DFT results

[r²SCAN-D4//ωB97X-D3(BJ)] gas-phase dissociative ionization e⁻ + GaMe(dmae) → GaMe + dmae⁺ (rearranged) + 2 e⁻, dmae: 2-dimethylaminoethoxo (remark: not checked against measurements): thermodynamic threshold energy at 0 K = 7.97 eV
[r²SCAN-D4//ωB97X-D3(BJ)] gas-phase dissociative electron attachment e⁻ + Nb(NtBu)H2 → NbH2⁻ + NtBu (remark: not checked against measurements): thermodynamic threshold energy at 0 K = 4.43 eV
[PBE0-D3(BJ)//ωB97X-D3(BJ)] ICl(g) + e⁻ → I(g) + Cl⁻(g) (remark: not checked against measurements): thermodynamic threshold energy at 0 K = -1.39 eV
[CCSD(T)//ωB97X-D3(BJ)] EI fragmentation BeO + e⁻ → O⁺ + Be + 2e⁻ in the gas phase (remark: not checked against measurements): thermodynamic threshold energy at 0 K = 17.93 eV
[B2GP-PLYP-D3(BJ)//ωB97X-D3(BJ)] gas-phase ion-pair formation e⁻ + FeCpCl(CO) → FeCpCl⁻ + CO⁺ + e⁻ (remark: not checked against measurements; a ground state's spin is unsure): thermodynamic threshold energy at 0 K = 13.05 eV
[ωB97M-V//ωB97X-D3(BJ)] gas-phase dissociative electron attachment e⁻ + SnMe2(vinyl) → SnMe2⁻ + C2H3 (remark: not checked against measurements): thermodynamic threshold energy at 0 K = 1.30 eV
[ωB97M-V//ωB97X-D3(BJ)] gas-phase EI fragmentation pathway CoF₂(NH₂) + e⁻ → [CoF₂]⁺ + NH₂ + 2e⁻ (remark: not checked against measurements): thermodynamic threshold energy at 0 K = 12.76 eV
[B2GP-PLYP-D3(BJ)//ωB97X-D3(BJ)] gas-phase dissociative electron attachment e⁻ + TaMe4 → TaMe3 + CH3⁻ (remark: not checked against measurements; a structure keeps a stray imaginary mode; a ground state's spin is unsure): thermodynamic threshold energy at 0 K = 3.09 eV